Simulation summary

cubic Nb₃MgSr₄O₁₂ (#229); r2SCAN meta-GGA; ε2 at 0.5 eV excluding the intraband (Drude) term: 0.75; ε2 at 0.75 eV excluding the intraband (Drude) term: 0.00; ε2 at 1 eV excluding the intraband (Drude) term: 0.00; ε2 at 1.25 eV excluding the intraband (Drude) term: 0.03; ε2 at 1.5 eV excluding the intraband (Drude) term: 0.17; ε2 at 2 eV excluding the intraband (Drude) term: 0.15
cubic Sn₄Cs₃Cl₁₂ (#229); r²SCAN+rVV10; ε2 at 0.5 eV excluding the intraband (Drude) term: 0.15; ε2 at 0.75 eV excluding the intraband (Drude) term: 0.08; ε2 at 1 eV excluding the intraband (Drude) term: 0.05; ε2 at 1.25 eV excluding the intraband (Drude) term: 0.03; ε2 at 1.5 eV excluding the intraband (Drude) term: 0.02; ε2 at 2 eV excluding the intraband (Drude) term: 0.01
trigonal Ga₂VTi₃ (#164); r2SCAN meta-GGA; ε2 at 0.5 eV excluding the intraband (Drude) term: 20; ε2 at 0.75 eV excluding the intraband (Drude) term: 29; ε2 at 1 eV excluding the intraband (Drude) term: 26; ε2 at 1.25 eV excluding the intraband (Drude) term: 29; ε2 at 1.5 eV excluding the intraband (Drude) term: 28; ε2 at 2 eV excluding the intraband (Drude) term: 25
Pd3Ag4Au4 (Amm2); r2SCAN meta-GGA; ε2 at 3 eV excluding the intraband (Drude) term: 9.3; ε2 at 5 eV excluding the intraband (Drude) term: 4.7
orthorhombic CoTaB₃ (#63); r2SCAN meta-GGA; ε2 at 0.5 eV excluding the intraband (Drude) term: 46; ε2 at 0.75 eV excluding the intraband (Drude) term: 44; ε2 at 1 eV excluding the intraband (Drude) term: 34; ε2 at 1.25 eV excluding the intraband (Drude) term: 28; ε2 at 1.5 eV excluding the intraband (Drude) term: 37; ε2 at 2 eV excluding the intraband (Drude) term: 28
orthorhombic AuPd₃Ca₄ (#25); r2SCAN meta-GGA; ε2 at 0.5 eV excluding the intraband (Drude) term: 20; ε2 at 0.75 eV excluding the intraband (Drude) term: 25; ε2 at 1 eV excluding the intraband (Drude) term: 26; ε2 at 1.25 eV excluding the intraband (Drude) term: 23; ε2 at 1.5 eV excluding the intraband (Drude) term: 21; ε2 at 2 eV excluding the intraband (Drude) term: 13
ScHfAg (Cmcm); r2SCAN meta-GGA; ε2 at 0.5 eV excluding the intraband (Drude) term: 67; ε2 at 0.75 eV excluding the intraband (Drude) term: 43; ε2 at 1 eV excluding the intraband (Drude) term: 35; ε2 at 1.25 eV excluding the intraband (Drude) term: 27; ε2 at 1.5 eV excluding the intraband (Drude) term: 22; ε2 at 2 eV excluding the intraband (Drude) term: 19
SrSc2In9 (P4/mmm); r2SCAN meta-GGA; ε2 at 3 eV excluding the intraband (Drude) term: 12; ε2 at 5 eV excluding the intraband (Drude) term: 5.4